{"formula": "amorphous SiO2 film surface with an areal OH density of 4.1/nm²", "case": "reaction O-[C4H12NSi]* + AlMe3 → O-AlMe2* + [C4H12NSi]Me (AlMe3 = trimethylaluminium) at a full inhibitor layer of bis(dimethylamino)dimethylsilane (bound by SiMe2(NMe2)2 + H* → SiC4H12N* + C2H7N; 2.1 per nm²), less one molecule per cell,, 1.45 nm² cell, gas at 10 Pa", "xc": "transition-state theory on HSE06-D3(BJ)//r2SCAN+rVV10", "remark": "not checked against measurements; one patch of a glass that a learned potential made; the reference layer relaxed to a lower form; the slab has a lower form; with estimated vibrations", "log10 of the net rate per site in s⁻¹ at 150 °C, for this reaction in the absence of competing ones": -13.3, "log10 of the net rate per site in s⁻¹ at 250 °C, for this reaction in the absence of competing ones": -10.6, "log10 of the net rate per site in s⁻¹ at 350 °C, for this reaction in the absence of competing ones": -8.9}